Computed values

HSE06 predicts that SrPtZnAl2 (I4mm) has a formation energy of -0.7 eV/atom.